Computed values

We ran PET-MAD-S 1.6 (machine-learned potential) on Ti6PtAl (Pm-3) and found that its G_Hill is 40.86 GPa, its polycrystalline Young's modulus (Hill) is 110.3 GPa, its elastic stiffness coefficient c11 is 195.8 GPa, its elastic stiffness coefficient c12 is 85.92 GPa, its elastic stiffness coefficient c44 is 33.46 GPa and its polycrystalline Poisson's ratio ν (Hill average) is 0.350. When Ge4TeSe7 (P3m1) is calculated with MACE-MPA-0 (machine-learned potential), the bulk modulus is 23 GPa. When Ga4Al4TeSe7 (P3m1) (+1% uniaxial strain along [11-20]) is calculated with rVV10, the volume per atom is 27 A^3/atom. When HfZrSnS6 (Cm) is calculated with HSE06+D3(BJ), the hole effective mass m_h* harmonically averaged over directions is 0.586 mₑ, the G_Hill is 28.06 GPa, the polycrystalline Young's modulus (Hill) is 69.36 GPa, the maximum zone-centre phonon frequency ω_max of the modelled cell is 353.4 cm-1, the mixing enthalpy with respect to C2/m Hf2SnS6 and C2/m Zr2SnS6 is 0.223 meV per atom and the polycrystalline Poisson's ratio ν (Hill average) is 0.236. When KNa2TlBrCl3 (Pm) (-1.5% biaxial strain in the (001) plane) is calculated with DFT (PBEsol), the volume per atom is 27 A^3/atom. We ran MACE-MPA-0 (machine-learned potential) on BaZn2P2 (Fmmm) (remark: doubtful: it relaxed to a cell whose proportions differ from the given one's by over 8%) and found that its maximum zone-centre phonon frequency ω_max of the modelled cell is 199.1 cm-1. When In2SnSTe2 (P3m1) is calculated with SevenNet-0 (machine-learned potential), the E_form is -0.3 eV/atom. When CaCuSiGe2 (I4mm) is calculated with MS2 (remark: doubtful: it includes the strain energy of another functional's geometry), the E_form is -0.3 eV/atom. When ordered In0.4Al0.6N (R-3m) (uniaxial [11-20] strain of +2%) is calculated with HSE06 hybrid DFT, the computed band gap E_g is 3.4 eV. We ran WC on FePdCu2 (P4mm) (+1% uniaxial strain along [100]) and found that its D(E) averaged from about 0.2 eV below to about 0.2 eV above E_F is 0.602 states/eV per atom, its average Fermi velocity is 4.195 10⁵ m/s, its spin polarization near E_F is -46.65 % and its maximum spin magnetic moment on a single atom is 2.851 μB. We ran r2SCAN meta-GGA on SrGaTaSe5 (C2/c) and found that its volume per atom is 27 A^3/atom. When BaCa3ZnAg (Imm2) is calculated with r2SCAN+SOC, the D(E) averaged from about 0.4 eV below to about 0.4 eV above E_F is 0.836 states/eV per atom. When Sr2SeH2 (I4/mmm) (cell parameters taken from Sr2TeH2) is calculated with DFT-LDA, the one-third of the trace of the high-frequency dielectric tensor is 5.195, the static refractive index n(0) averaged over directions is 2.279 and the signed birefringence (n_ε − n_ω) is 0.004. We ran HSE06 hybrid DFT on Mg2CdZn3O6 (P3m1) and found that its computed lowest direct bandgap is 3.046 eV. We ran HSE06 hybrid DFT on ordered In0.5Al0.5Sb (R3m) (uniaxial [11-20] strain of +0.8%) and found that its minimum optical phonon frequency ω_min at the Γ point (imaginary modes negative) is 32.74 cm-1. We ran PET-MAD-S 1.6 (machine-learned potential) on TaRu3Al2 (P4/mmm) (cell parameters taken from TaRu3In2) (remark: without LO-TO splitting) and found that its highest optical phonon frequency at Γ is 296 cm-1. We ran r2SCAN meta-GGA on InAl3N3P (Pm) (-2.25% biaxial strain in the (001) plane, other dimensions held) and found that its mean distance to the closest neighbouring atom is 1.943 Å, its minimum first-shell distance around P is 2.228 Å and its longest P–X distance (X = first-shell neighbor) is 2.300 Å. When CaZn2In (P4/mmm) is calculated with DFT-LDA (remark: doubtful), the average Fermi velocity is 7.776 10⁵ m/s. When Mg2Y3In (P-3m1) is calculated with r2SCAN meta-GGA, the ρ_0 × λ (∥ c) is 21.40 10⁻¹⁶ Ω m². We ran PET-OMAD-S (machine-learned potential) on rock-salt MgS (Fm-3m) and found that its elastic Debye temperature θ_D is 568.8 K. When ZrNb2WS8 (P3m1) is calculated with rVV10, the elastic stiffness coefficient c44 is 5.34 GPa and the polycrystalline Poisson's ratio ν (Hill average) is 0.314. We ran HSE06 hybrid DFT on Ag2MnSnSe4 (I-42m) and found that its E_form is -0.5 eV/atom. When Sc2HfN (Immm) (under biaxial strain of -2.4% in the (001) plane) is calculated with r2SCAN meta-GGA, the computed band gap E_g is 0.0 eV. When BaMg2N2 (P-3m1) (at a pressure of 9 GPa) is calculated with HSE06 hybrid DFT, the computed band gap E_g is 1.9 eV.